According to r2SCAN meta-GGA, Na₃B₆O₁₀Br [No. 62] has an electron effective mass along the c axis of 0.52 m0, an effective mass of electrons along the crystallographic b axis of 0.53 m0 and an electron effective mass along a of 0.56 m0.